Task: estimate the DFT (LDA) result for orthorhombic SnInZr (Cmcm).
Answer: average DOS within approximately ±0.2 eV of the Fermi level 0.521 states/eV per atom

Task: estimate the MVS result for YScTa2N4O2 (Cm).
Answer: hole effective mass (harmonic mean over directions) 1.295 mₑ

Q: What does r2SCAN+SOC give for tetragonal Bi2CuTi4(101) surface (I4/mcm) (10.9 Å film)?
A: The workfunction is 3.77 eV.

Q: What does DFT-r2SCAN give for RbIrTe2 (R-3m)?
A: The atomic volume is 29.5 A^3/atom.

Task: estimate the DFT-PBEsol result for rhombohedral Ni7W6(10-11) surface (R-3m) (8.0 Å film).
Answer: workfunction 4.66 eV

Task: estimate the DFT-r2SCAN result for SrCuGaN (P4/nmm).
Answer: lattice constant a 3.786 Å and cell parameter along the c axis 9.573 Å

Q: What does DFT-PBEsol give for rhombohedral ordered Ba1.5Ca0.5Pt3Cu (R3m)?
A: The longitudinal sound speed in the polycrystalline material is 3.666 km/s, the polycrystalline shear wave velocity is 1.825 km/s and the Debye temperature from elastic wave velocities is 226.4 K.

Q: What does r2SCAN+D3(BJ) give for a two-dimensional structure of monoclinic SnZrS2Se2 (C2/m) (2 layers)?
A: The theoretical minimum vertical band gap is 1.086 eV.

Q: What does AM05 give for tetragonal TaTiSi (I4/mmm)?
A: The theoretical bandgap is 0.00 eV.

Q: What does DFT-PBEsol give for the (100) surface of BaPt4Si4 (I4/m) (4.2 Å film)?
A: The average DOS within approximately ±0.2 eV of the Fermi level is 0.598 states/eV per atom.

Task: estimate the DFT-HSE06 result for neutral Sb on the Pt site (SbPt) (next to 11 Pt and 1 Sb) in tetragonal Pt8Sb (I4/mmm) (27-atom cell).
Answer: average DOS within approximately ±0.4 eV of the Fermi level 0.602 states/eV per atom

Q: What does DFT-r2SCAN give for substitutional Sn on the Pd site (SnPd) in pyrite-type palladium pernitride (1 in 16) (remark: doubtful)?
A: The average distance from the dopant site to its 6 nearest neighbors is 2.251 Å and the atomic volume change ΔΩ/Ω0 is -0.779 %.